Calculations on the (010) surface of AlCu [P21/m] (6.0 Å film) with HSE12 yield a theoretical energy gap of 0.0 eV. Experiment gives bulk AlCu (body-centered orthorhombic) a band gap of 0 eV (metallic, no gap).